* La(HCO2)3 in R3m: HSE06 calculated band-gap energy 6.12 eV
* TlNi2S3 in P-3m1: r2SCAN average atomic basin volume of thallium from Bader analysis 27.4 Å³, average atomic basin volume of nickel from Bader analysis 10.7 Å³, average atomic basin volume of sulfur from Bader analysis 22.4 Å³
* CaTiTaIr2 in I-4m2: r2SCAN interband imaginary permittivity ε″ at 0.5 eV 55, interband imaginary permittivity ε″ at 0.75 eV 37, interband imaginary permittivity ε″ at 1 eV 24, interband imaginary permittivity ε″ at 1.25 eV 13, interband imaginary permittivity ε″ at 1.5 eV 13, interband imaginary permittivity ε″ at 2 eV 12
* Ca2TaIr4Ga3 in P-4m2: r2SCAN Ca-3d N(EF) per eV per Ca atom 0.17, Ta-5d N(EF) per eV per Ta atom 0.54, Ir-5d N(EF) per eV per Ir atom 0.42, Ga-4s N(EF) per eV per Ga atom 0.051, Ga-4p N(EF) per eV per Ga atom 0.33
* Ir2HfGa in I4/mmm: r2SCAN Ir-5d N(EF) per eV per Ir atom 0.19, Hf-5d N(EF) per eV per Hf atom 0.20, Ga-4s N(EF) per eV per Ga atom 0.024, Ga-4p N(EF) per eV per Ga atom 0.13
* chalcopyrite AgAlTe2: r²SCAN+rVV10 shifted to the HSE06 gap long-wavelength limit of the optical refractive index n∞ 2.72, ε∞ 7.42, refractive index at a wavelength of 589 nm 3.06, birefringence Δn at long wavelengths 0.032, optical birefringence at 589 nm 0.025, lowest photon energy with direct absorption coefficient α_dir ≥ 1 μm⁻¹ 2.30 eV
* NiIrGe2 in P21/m: r2SCAN Ge 4p electron count per atom (filled states) 2.8, band center ε_4p − EF of occupied Ge states -4.09 eV
* La2MgIn3 in Fmmm: r2SCAN ⟨q_Bader⟩(La) 1.22 e, ⟨q_Bader⟩(Mg) 1.21 e, ⟨q_Bader⟩(In) -1.22 e
* GdBiO2Br2 in P4mm: r²SCAN+rVV10 effective hole mass parallel to the ab plane 1.2 m0, hole mass parallel to the c-axis 7.7 m0
* Ba2YPuO6 in C2/m: r2SCAN size of the spin moment per plutonium atom with spin-orbit interaction included 2.55 Bohr magnetons
* Zr3Cu4P2 in P-62m: r2SCAN CIELAB lightness 76, CIELAB a* 0.00, b* 0.00, CIELAB chroma C* 0.00
* La4Ni3Si in Pmm2: r2SCAN B0 62 GPa
* C14H16N2O5S in P-1: r²SCAN+rVV10 density-of-states mass of conduction electrons 9.2 m0, 300 K effective density of conduction-band states NC 7e+20 cm^-3, E_CB2 − E_CB1 0.07 eV, hole effective mass 2.0 m0, valence-band density-of-states effective mass 4.9 m0, valence-band effective DOS at room temperature 2.7e+20 cm^-3
* Ba2BiCu2S5 in C2/m: r2SCAN elastic constant C11 79.2 GPa, elastic constant C12 46.3 GPa, elastic constant C13 42.2 GPa, elastic constant C22 110 GPa, elastic constant C23 29.2 GPa, elastic constant C33 79.1 GPa
* RbSnIO6 in P6322: r2SCAN hydrostatic pressure coefficient of the energy gap 52.3 meV/GPa, calculated derivative of the band gap with respect to ln V -2.10 eV, calculated direct band gap deformation potential ∂Eg,dir/∂ln V -2.55 eV, incompressibility K 40.2 GPa
* Ti2Co5AlB2 in P4/mbm: r2SCAN Ti 3d electron count per atom (filled states) 2.8, band center ε_3d − EF of occupied Ti states -2.69 eV, Co 3d electron count per atom (filled states) 7.9, band center ε_3d − EF of occupied Co states -2.48 eV, Al 3p electron count per atom (filled states) 2.5, band center ε_3p − EF of occupied Al states -3.91 eV
* Na2Ca3PaS6 in C2/m: r2SCAN ΔHf -2.10 eV/atom
* Sc5NiAg4 in P4/mmm: r2SCAN V/N 19.0 Å³ per atom
* Pt3Cu6Au in P21/m: r2SCAN Pt 5d electron count per atom (filled states) 9.2, band center ε_5d − EF of occupied Pt states -3.11 eV, Cu 3d electron count per atom (filled states) 9.8, band center ε_3d − EF of occupied Cu states -2.47 eV, Au 5d electron count per atom (filled states) 9.7, band center ε_5d − EF of occupied Au states -4.87 eV
* LaPd2Zn4 in P42/mnm: r2SCAN interband imaginary permittivity ε″ at 3 eV 13, interband imaginary permittivity ε″ at 5 eV 6.3
* FrZnVP6O18 in P1: HSE06 calculated direct band gap 3.54 eV, calculated band gap with SOC 3.47 eV
* Pb2MnWO6 in Fm-3m: r²SCAN+U magnetic moment 0.00 μ_B/atom
* AgScSbS4 in Imma: r2SCAN V/N 22.7 Å³ per atom
* La12Ni6P in Im-3: r2SCAN ratio of absorption cross-section to particle volume for a small sphere suspended in water at wavelengths of 400 to 700 nm 18 μm²/μm³, ratio of absorption cross-section to particle volume for a small sphere suspended in water at wavelengths of 700 to 1350 nm 5.2 μm²/μm³
* NaScVBr6 in P-31c: r²SCAN+U+rVV10 shifted to the HSE06 gap ordinary refractive index at 589 nm 1.98, refractive index at 589 nm for light polarized along c 1.93
* YPd5Sn2 in Immm: r2SCAN real dielectric function ε1(633 nm) 0.31, ε″(633 nm) 17
* K3PuBr7 in Cm: r²SCAN+rVV10 shifted to the HSE06 gap refractive index for 589 nm light polarised at an angle of 33° to the a-axis 0.67, RI at 589 nm (47° from the c axis) 1.69, refractive index at 589 nm for light polarized along b 1.97
* Ba3GeCl2 in Immm: HSE06 calculated band-gap energy 0.00 eV
* BaMg4Zn4 in P42/nmc: r2SCAN intensity reflection coefficient at 450 nm 71 %, intensity reflection coefficient at 550 nm 66 %, intensity reflection coefficient at 633 nm 66 %, intensity reflection coefficient at 650 nm 67 %
* WRh2Ir in Ama2: r2SCAN W 5d electron count per atom (filled states) 4.8, band center ε_5d − EF of occupied W states -3.74 eV, Rh 4d electron count per atom (filled states) 8.2, band center ε_4d − EF of occupied Rh states -3.55 eV, Ir 5d electron count per atom (filled states) 7.8, band center ε_5d − EF of occupied Ir states -4.03 eV
* Pd5Al2 in Ibam: r2SCAN Pd 4d electron count per atom (filled states) 9.4, band center ε_4d − EF of occupied Pd states -3.03 eV, Al 3p electron count per atom (filled states) 1.9, band center ε_3p − EF of occupied Al states -3.79 eV
* TlInNpBr6 in P42nm: r²SCAN+U max. atomic-sphere spin moment ms 3.01 Bohr magnetons, energy difference E_non-AM − EAM between the most stable non-altermagnetic and altermagnetic orders -0.5 meV per magnetic atom